Task: estimate the r²SCAN+rVV10 result for monoclinic Pb2VO2(SeO3)2Cl [P21].
Answer: shear modulus G 27 GPa and Young's modulus E 70 GPa

Q: What does r²SCAN+rVV10 give for orthorhombic Al5Sb3Te3 (132) [Pmm2]?
A: The specific surface energy is 0.65 J m⁻².